Simulation summary

| formula | system | functional | remark | additional s electron count in the atom's sphere compared with its defect-free value |
|---|---|---|---|---|
| a-InGaZnO4 model prepared by cooling at 3 K/ps | Ga atom (with a share of the trapped electrons; neighbours O at 1.85, 1.91 and 1.95 Å; nearest metal Ga at 2.37 Å; 1.92 Å from the defect) at an O vacancy (charge 0; the missing O was bonded to 3 Ga; nearest metals Ga at 1.7 Å, Ga at 1.9 Å, Ga at 2.4 Å, Ga at 2.8 Å and Zn at 3.3 Å) | DFT (r2SCAN) | a learned potential made the glass | 0.17 |